Simulation summary

PdCrO4 (Cmmm), spins up-up-down; DFT (r2SCAN) (remark: doubtful); energy relative to the parallel start 7.825 meV per Cr atom